Simulation summary

Q: What does rev-vdW-DF2 give for Hf(NEtMe)4 adsorbed on bare W(110) (0.67 intact molecules per nm²)?
A: The shortest bond from adsorbate Hf to surface W is 2.99 Å.